DFT results

compound, space group, case, method, V/N [Å³ per atom]
Zn3InAlO6 (zinc indium aluminum oxide), "R3m, no. 160", -, PBEsol, 11.9
BiSbSeTe2, "Cm, no. 8", -, PBE+D3, 31.7
ordered W0.5Mo0.5O3, "P21/m, no. 11", -, rev-vdW-DF2, 12.7
Ti-W-Cu compound Ti2WCu3, "P3m1, no. 156", 15 GPa, PBEsol, 12.9